Formula & Symmetry & Theory & Electronic relative permittivity ε$_{el}$ provided to AMSET \\
\hline
(C$_5$H$_5$NBr)(BF$_4$) & C2/c, monoclinic & perturbation theory (r2SCAN) & 2.3 \\